Compound; Case; Method; Net spin moment (charge +2) [μB]; Net spin moment (charge +1) [μB]; Net spin moment (charge 0) [μB]; Net spin moment (charge -1) [μB]; Net spin moment (charge -2) [μB]
m-HfO₂; La-Nb pair (LaHf–NbHf); HSE06; 2; 1; 0; 1; 2